Computed values

According to DFT-r2SCAN, Y2Bi2O7 (Fd-3m) has a lightness (L*) of 53, a CIELAB a* of -6, a color parameter b* of 8 and a chroma C* of 10.
According to DFT-r2SCAN, hexagonal Nb₂RuZn₃ (P6₃/mmc) has a plasma frequency of 2.97 eV, an RMS Fermi velocity of 2.52 ×10⁵ m/s, a ρλ of 15.6 ×10⁻¹⁶ Ω m², a minimum plasma frequency of 2.85 eV, a maximum plasma frequency of 3.19 eV and a resistivity–mean free path product along the best axis of 13.3 ×10⁻¹⁶ Ω m².
According to DFT-r2SCAN, Sc2TaAl9 (P4/mmm) has an average net Bader charge per Sc atom of 1.25 e, an average net Bader charge per Ta atom of -1.05 e and an average net Bader charge per Al atom of -0.16 e.
According to DFT-r2SCAN, tetragonal La₂CuZn₄Al₃ (P4̄m2) has a lightness (L*) of 79, a CIELAB a* of 0.00, a color parameter b* of 1 and a chroma C* of 1.
At the DFT-r2SCAN level, trigonal Y₂CuAl₃ (P3m1) shows a ΔE_f of -0.5 eV atom⁻¹.
At the DFT-r2SCAN level, hexagonal YPt₃Ga₂ (P6₃/mmc) shows a volume per atom of 17 Å³/atom.
According to r²SCAN+rVV10, Li4Dy3HoTe8 (R-3m) has a density-of-states mass of conduction electrons of 1.0 m_e, a N_C (300 K) of 2.5e+19 cm^-3, an energy separation to the next conduction band of 0.00 eV, an effective hole mass of 0.57 m_e, a m_dh* of 1.7 m_e and a N_V (300 K) of 5.7e+19 cm^-3.
According to DFT-r2SCAN, V5RhPd4 (P4/mmm) has a PDOS(E_F) of vanadium 3d orbitals per eV per atom of V of 1.12, a PDOS(E_F) of rhodium 4d orbitals per eV per atom of Rh of 0.26 and a PDOS(E_F) of palladium 4d orbitals per eV per atom of Pd of 0.33.
According to r²SCAN+rVV10, orthorhombic Cs₂RbMgI₅ (Immm) has an electron effective mass along a of 0.34 m_e, an effective electron mass in the b direction of 0.40 m_e and an electron effective mass along the c axis of 0.56 m_e.
According to DFT-r2SCAN, Sr3Zn3Ga8 (Immm) has a ⟨V_Bader⟩(Sr) of 18.3 Å^3, a ⟨V_Bader⟩(Zn) of 19.0 Å^3 and a ⟨V_Bader⟩(Ga) of 21.8 Å^3.
At the DFT-r2SCAN level, triclinic TlGeTaS₅ (P1̄) shows a distance to the convex hull of 0.0 meV per atom, an energy of cohesion of 4.34 eV atom⁻¹, a mass density of 5.23 g/cm³ and a formation energy E_f calculated with spin–orbit coupling (SOC) of -0.731 eV atom⁻¹.
According to DFT-r2SCAN, YRhSn3 (I4mm) has a bulk resistivity times mean free path along the axis where the product is largest of 27.6 ×10⁻¹⁶ Ω m².